{"formula": "TaPdPt3", "sg": "C2/c", "xc": "r²SCAN", "density of states at the Fermi energy [per eV per atom]": 0.69}
{"formula": "monoclinic K2NaCo(CN)6", "sg": "P2_1/c, monoclinic", "xc": "r²SCAN", "average QTAIM atomic volume of K [Å³]": 21.9, "average QTAIM atomic volume of Na [Å³]": 8.8, "average QTAIM atomic volume of Co [Å³]": 7.7, "average QTAIM atomic volume of C [Å³]": 10.6, "average QTAIM atomic volume of N [Å³]": 23.6}
{"formula": "orthorhombic Rh5IrPt6", "sg": "Immm, orthorhombic", "xc": "r²SCAN", "ε″ (interband, 3 eV)": 13, "ε″ (interband, 5 eV)": 4.0}
{"formula": "C17H11BrN2", "sg": "P-1", "xc": "r2SCAN+rVV10", "calculated direct gap E_g^dir [eV]": 1.86}
{"formula": "orthorhombic InSbS4", "sg": "Imma, orthorhombic", "xc": "r2SCAN shifted to the HSE06 gap", "n_a(589 nm)": 2.89, "n (E ∥ b, λ = 589 nm)": 2.77, "refractive index n in the crystallographic c direction at λ = 589 nm": 2.93}
{"formula": "6R-CaGe2", "xc": "r²SCAN", "ρλ along the worst axis [×10⁻¹⁶ Ω m²]": 141}
{"formula": "cubic HoH2", "xc": "r²SCAN", "L* (CIELAB colour)": 48, "a* value": -14, "CIELAB yellow-blue coordinate b*": -20, "colour coordinate C* (CIELAB)": 24}
{"formula": "orthorhombic Sc5Rh6Ga", "sg": "Immm, orthorhombic", "xc": "r²SCAN", "occupation n_4p per Ga atom": 2.3, "DOS-weighted average of E − E_F over occupied Ga 4p states [eV]": -3.60}
{"formula": "tetragonal MnFe2NiN", "sg": "P4/mmm, tetragonal", "xc": "r²SCAN", "wavelength of the dip in reflectivity [nm]": 660, "dip reflectance [%]": 45}
{"formula": "trigonal ZnAl2", "sg": "P-3m1, trigonal", "xc": "r²SCAN", "volume [Å³ per atom]": 16}
{"formula": "monoclinic LiSrInAs2", "sg": "C2/m, monoclinic", "xc": "r2SCAN+rVV10 shifted to the HSE06 gap", "RI (long-wavelength limit)": 3.09, "ε_∞": 9.55, "589 nm refractive index": 3.47, "long-wavelength refractive-index anisotropy": 0.136, "Δn at 589 nm": 0.402, "direct absorption edge (α = 1 μm⁻¹) [eV]": 1.10}
{"formula": "rhombohedral MgPt3B", "sg": "R-3m, rhombohedral", "xc": "r²SCAN", "optical dielectric constant (real part, 633 nm)": -0.19, "optical dielectric constant (imaginary part, 633 nm)": 21}